* Ga2O3 [R-3c], corundum-type structure, in tension along [10-10], other stresses relaxed: r2SCAN shortest Ga–O bond length at peak stress among bonds present in the unstrained crystal 1.88 Å, length of the longest original Ga–O bond at the stress maximum 2.39 Å